First-principles data

Calculations on C1 Ge1 Si6 (Cm) with PET-MAD-S 1.6 (machine-learned potential) yield a volume of 17.8 A^3/atom.